When B2 YbIn(100) grown on tetragonal NbAs(001) is calculated with r²SCAN+rVV10 (remark: the work of separation and contact potential missed their lab checks), the work of separation W_sep is 1.07 J/m² and the work function difference (YbIn minus NbAs) is -0.23 eV.